First-principles data

When Zr2Cr4Si5 (Ibam) is calculated with DFT-r2SCAN, the K_0 is 125 GPa. When LaCu2Al (R-3m) is calculated with DFT-r2SCAN, the K_0 is 77 GPa. We ran DFT-r2SCAN on Zr5SnGe2 (I4/mcm) and found that its K_0 is 122 GPa. When Cs2Te5 (Cmcm) is calculated with r²SCAN+rVV10, the K_0 is 17 GPa. When Nb3Cu (P4/nmm) is calculated with DFT-r2SCAN, the K_0 is 173 GPa. When erbium pyrosilicate (P21/c) is calculated with DFT-r2SCAN, the K_0 is 152 GPa. We ran r²SCAN+rVV10 on HgInPSe (R3m) and found that its K_0 is 62 GPa. When RuPd2Pt8 (C2/m) is calculated with DFT-r2SCAN, the K_0 is 237 GPa. We ran DFT-r2SCAN on Y3Mg2Au3Zn (Amm2) and found that its K_0 is 82 GPa. We ran DFT-r2SCAN on lutetium tungstate (C2/c) and found that its K_0 is 87 GPa. We ran DFT-r2SCAN on MgCrTeO6 (P-31c) and found that its K_0 is 186 GPa. We ran DFT-r2SCAN on LuCrB4 (Pbam) and found that its K_0 is 212 GPa. When Li-aegirine (LiFeSi2O6) (C2/c) is calculated with r²SCAN+U, the K_0 is 120 GPa. When Mg2ZnGa (P4/mmm) is calculated with DFT-r2SCAN, the K_0 is 55 GPa. When Ti4MoN4 (I4/m) is calculated with DFT-r2SCAN, the K_0 is 274 GPa. When chromium oxide bromide (Pmmn) is calculated with r²SCAN+U+rVV10, the K_0 is 49 GPa. We ran r²SCAN+rVV10 on MgPSe2S (C2/m) and found that its K_0 is 29 GPa. When Ir4Cu2B3 (Amm2) is calculated with DFT-r2SCAN, the K_0 is 267 GPa. We ran DFT-r2SCAN on MgCu4In (F-43m) and found that its K_0 is 114 GPa. We ran r²SCAN+rVV10 on MgSiS3 (P21/m) and found that its K_0 is 27 GPa. We ran DFT-r2SCAN on Ca2RuIr3Si4 (P-4m2) and found that its K_0 is 160 GPa. When Mg2TaNi3Sb3 (Cc) is calculated with DFT-r2SCAN, the K_0 is 112 GPa. When La2Y3Ru2 (C2/m) is calculated with DFT-r2SCAN, the K_0 is 47 GPa. We ran DFT-r2SCAN on Sr3CaZn2 (P4/mmm) and found that its K_0 is 21 GPa. We ran DFT-r2SCAN on Ca2MnPd3Sb4 (P-4m2) and found that its K_0 is 79 GPa. When CrPd3Au2 (Cmmm) is calculated with DFT-r2SCAN, the K_0 is 162 GPa. We ran DFT-r2SCAN on NiTiSnS3 (P21/m) and found that its K_0 is 34 GPa. We ran DFT-r2SCAN on YZr5Al3 (P63/mcm) and found that its K_0 is 96 GPa. We ran DFT-r2SCAN on Tb2Ni2Sn (Immm) and found that its K_0 is 97 GPa. When W2RhIr2B5 (Imm2) is calculated with DFT-r2SCAN, the K_0 is 311 GPa. We ran DFT-r2SCAN on La7Ge3 (P63mc) and found that its K_0 is 42 GPa. We ran DFT-r2SCAN on Zr4Cu3Ga (Pmm2) and found that its K_0 is 123 GPa.